PBE0-D3(BJ)//ωB97X-D3(BJ) predicts that gas-phase SnClBr$_{3}$ fragmenting into SnBr$_{3}$ and atomic chlorine (remark: not checked against measurements) has a bond dissociation energy at 0 K of 3.40 eV.

r2SCAN-D4//ωB97X-D3(BJ) gives the gas-phase dissociation InCl2(OMe) → InCl2 + OCH3 (remark: not checked against measurements) a bond dissociation energy at 0 K of 2.63 eV.

B2GP-PLYP-D3(BJ)//ωB97X-D3(BJ) predicts that the gas-phase dissociation SnMe3(NCO) → SnMe2(NCO) + CH3 (remark: not checked against measurements) has a bond dissociation energy at 0 K of 2.89 eV.

B2GP-PLYP-D3(BJ)//ωB97X-D3(BJ) gives the gas-phase dissociation GeMeI3 → GeMeI2 + I (remark: not checked against measurements) a bond dissociation energy at 0 K of 2.65 eV.